Compound; Symmetry; Case; Method; Result
rhombohedral Ba2PdCu; R3m, No. 160; -; r²SCAN; "calculated density 4.97 g cm⁻³; cohesive energy 3.35 eV per atom"
SrRh3Zn2; P6/mmm; (20-21) surface; r2SCAN+rVV10; vacuum work function 3.83 eV
trigonal Ba3Si6O9N4; P3, No. 143; -; HSE; calculated E_gap 6.01 eV
La2Ir2Si; C2/c; -; DFT-LDA; enthalpy of formation -0.84 eV per atom
Ba2TeO5; P-1; no spin; r2SCANh; average volume per atom 15.7 A^3/atom
perovskite gadolinium orthogallate; -; -; HSE; calculated E_gap 5.72 eV
GaAl2As3; Cc; (010) surface; r²SCAN; surface formation energy 0.78 J/m^2
orthorhombic Ti3Ta2MoB4; Amm2, No. 38; -; r²SCAN; "calculated density 9.08 g cm⁻³; formation energy with respect to competing phases 53 meV atom⁻¹; cohesive energy 6.74 eV per atom; total DOS at the Fermi energy 0.53 per eV per atom"
orthorhombic MgPt5; Cmmm, No. 65; -; r²SCAN; "calculated density 18.21 g cm⁻³; formation energy with respect to competing phases 1 meV atom⁻¹; cohesive energy 5.46 eV per atom; total DOS at the Fermi energy 0.74 per eV per atom"
rhombohedral Bi6O8Se; R-3, No. 148; -; HSE; calculated E_gap 2.86 eV
monoclinic Pd8Ga2Te; C2/m, No. 12; (51-1) face; r²SCAN; vacuum work function 4.74 eV
monoclinic YSb15Br48; Cm, No. 8; (010) face; r2SCAN+rVV10; surface formation energy 0.21 J/m^2